AlCoSe3 (space group Cmc21)
functional: DFT-LDA
density of states within about 0.2 eV of the Fermi energy: 0.422 states/eV per atom

Ga$_6$AlAs$_6$Sb (space group R3m), ε$_{biax}$ = +3% in the (11-20) plane
functional: PET-OMat-S+D3(BJ) (machine-learned potential)
average volume per atom: 24.8 Å³/atom

WPbO$_4$ (space group P2$_1$3), using the WSnO$_4$ cell parameters
functional: r²SCAN+rVV10
direction-averaged hole mass m$_h$ (harmonic mean): 4.297 m_e

LaC2 (space group C2/m), on the lattice of YC2
functional: r2SCAN meta-GGA
density of states within about 0.2 eV of the Fermi energy: 0.142 states/eV per atom